First-principles data

r²SCAN+rVV10 gives MoCl5 adsorbed on a full inhibitor layer of benzaldehyde (bound by benzaldehyde → C7H5O* + ½ H2; 2.0 per nm²) on bare Mo(110) slab (supercell area of 1.54 nm²) a shortest distance from the molecule's Cl to the surface's Mo of 2.47 Å, a height of the precursor Mo atom above the topmost heavy atom of the undisturbed layer of 2.0 Å and a net Bader charge on the adsorbed molecule of -1.25 e.